Pca2₁ HfO$_{2}$ with Zr on 75% of cation sites, the dopants filling neighbouring cation planes one after another along a, stress-free, Zr24Hf8O64 cell by DFT (r2SCAN) → mean static permittivity (at fixed strain) 24.7, static permittivity along the long axis a (at fixed strain) 21.2, static permittivity along b (at fixed strain) 26.9, static permittivity along the polar axis c (at fixed strain) 26.1